When K₂InTiCl₆ [P1̄] is calculated with hybrid DFT (HSE06), the maximum absolute site-projected moment within Ti spheres is 0.82 Bohr magnetons.